{"compound": "O adsorbed on monolayer Rh on Ir(111) after exposure to 3 L of O2 at 600 K", "method": "kinetic Monte Carlo on the mean of r²SCAN and BEEF-vdW", "oxygen coverage θO [ML]": 0.18}